DFT results

* gaseous WMe3, name: trimethyltungsten: binary-encounter-Bethe (BEB) theory on Hartree-Fock orbitals with an ωB97M-V threshold (remark: not checked against measurements; Hartree-Fock's electronic state may differ from DFT's) Maxwell-averaged electron ionisation rate coefficient ⟨σv⟩ at Te = 2 eV 7.3e-16 m³/s, Maxwell-averaged electron ionisation rate coefficient ⟨σv⟩ at Te = 3 eV 4.5e-15 m³/s, Maxwell-averaged electron ionisation rate coefficient ⟨σv⟩ at Te = 5 eV 2.5e-14 m³/s, Maxwell-averaged electron ionisation rate coefficient ⟨σv⟩ at Te = 10 eV 1.2e-13 m³/s
* hydroxylated α-Al2O3(0001) (15.3 bridging OH/nm²), Br atom (bonded to Ti; accepting an H bond from O; one of 4 alike) of intact adsorbed TiBr4, adsorption density 0.73 nm⁻²: r2SCAN ΔSCF on r2SCAN+rVV10 geometries (remark: its lab check passed, but had no case like this) bromine 3d5/2 ionisation energy referred to the adsorbate-free surface's vacuum level after calibration against a single measured line 72.34 eV
* Si-Si bond breaking by aqueous HF in the presence of acetic acid for silicon modeled as a Si(OH)3-SiH3 cluster, explicit solvation by 3 extra waters, 1 molar etchant in preassociated form, associative channel: PBE0-D3(BJ)/SMD//B3LYP-D4 (remark: this method missed its lab check) free energy of activation ΔG_act (25 °C, max. rise from reactants or any prior minimum) 70.1 kJ/mol, per-bond log10 TST rate (rate in s⁻¹) for 1 M preassociated etchant at T = 25 °C 0.5
* the gas-phase reaction Ta(NtBu)(OEt)3 → Ta(NtBu)(OEt)2 + OEt: ωB97M(2)//PBE0-D3(BJ) (remark: not checked against measurements) BDE at 298 K 475.5 kJ/mol